Formula, Space group, System, Method, Remark, Result
AlAs, F-43m, "O on As's site at the As core of the 30° Shockley partial, Burgers vector 1/6⟨112⟩, line along ⟨110⟩, glide plane (111), core structure: glide set, with its core atoms paired along the line, one defect per 16.1 Å of line", r²SCAN, "this method missed its lab check in Si; includes the potential of a charged line, which depends on the cell", binding energy to the dislocation (positive = attractive) at a Fermi level 0.69 eV above the VBM 1.84 eV; binding energy to the dislocation (positive = attractive) at a Fermi level 1.05 eV above the VBM 2.56 eV
cubic InP (indium phosphide), No. 216, "P vacancy at the undissociated screw dislocation, Burgers vector 1/2⟨110⟩, line along ⟨110⟩, core structure: glide set, reconstructed with a double period, one defect per 16.7 Å of line", r²SCAN, this method missed its lab check in Si; may include the metastable core's own relaxation, "dislocation binding energy of the defect with charge +1, positive if attractive 1.57 eV; dislocation binding energy of the defect with charge 0, positive if attractive 1.70 eV; dislocation binding energy of the defect with charge -1, positive if attractive 1.82 eV"
cubic Si (silicon), No. 227, "substitutional Mn on the Si site at the interstitial-type Frank partial dislocation, Burgers vector 1/3⟨111⟩, line along ⟨110⟩, fault plane (111), core structure: 5/7 ring, with every atom fourfold, one defect per 15.4 Å of line", r²SCAN, this method missed its lab check, "dislocation binding energy of the defect with charge 0, positive if attractive 1.79 eV; dislocation binding energy of the defect with charge -1, positive if attractive 1.94 eV"
cubic Au (gold), No. 225, "substitutional Ir (Au site) at the 1/2⟨110⟩ dislocation of 60° character, dislocation with b = 1/2⟨110⟩ lying along ⟨110⟩ in the (111) slip plane, defect–image distance 8.7 Å along the line", r2SCAN on PBEsol geometries, this method missed its lab check in other metals, "segregation energy to the dislocation, sign chosen so that positive means attraction 0.06 eV"
Ag, Fm-3m, "Sc on Ag's site at the 1/2⟨110⟩ edge dislocation, Burgers vector 1/2⟨110⟩, line along ⟨112⟩, glide plane (111), one defect per 9.9 Å of line", GGA-PBEsol, the same calculation in r2SCAN missed its lab check, "segregation energy to the dislocation, sign chosen so that positive means attraction 0.11 eV"
cubic AlSb (aluminum antimonide), No. 216, "Al-site Au in the core of the 90° Al-core Shockley partial, Burgers vector 1/6⟨112⟩, line along ⟨110⟩, glide plane (111), core structure: glide set, with the double-period reconstruction, one defect per 17.5 Å of line", HSE06 on r2SCAN geometries, the same calculation in r2SCAN missed its lab check in Si, binding energy to the dislocation (positive = attractive) at a Fermi level 0.37 eV above the VBM 1.95 eV; binding energy to the dislocation (positive = attractive) at a Fermi level 1.15 eV above the VBM 0.57 eV
hexagonal SiC (silicon carbide), No. 186, "Mg substituting for Si at an a-type threading edge dislocation (TED), 4H crystal, dislocation running along [0001], b = 1/3⟨11-20⟩, plane of glide (1-100), energetically preferred core of those found, line coverage of one defect per 10.1 Å", r²SCAN, this method missed its lab check in Si; may not be converged with the cell's size; a better reconstructed core would probably bind less, "dislocation binding energy with the Fermi level at the middle of the band gap, positive if attractive, defect charge -2 in the bulk and 0 at the dislocation core 3.04 eV; dislocation binding energy of the defect with charge +1, positive if attractive 5.00 eV; dislocation binding energy of the defect with charge 0, positive if attractive 4.35 eV; dislocation binding energy of the defect with charge -1, positive if attractive 3.48 eV; dislocation binding energy of the defect with charge -2, positive if attractive 2.87 eV"
cubic Ge (germanium), No. 227, "Hf dopant on the Ge lattice site at the Shockley partial with 90° between its line and Burgers vector, Burgers vector 1/6⟨112⟩, line along ⟨110⟩, glide plane (111), core structure: glide set, with the double-period reconstruction, one defect per 16.1 Å of line", r²SCAN, this method missed its lab check in Si, "dislocation binding energy of the defect with charge 0, positive if attractive 1.30 eV"